Computed values

crystal  symmetry  system  theory  V/N [Å³ per atom]
AlAsB2P2  I-4m2  biaxial ε∥ = +1.5%, (100) plane  PET-OMat-S (machine-learned potential)  16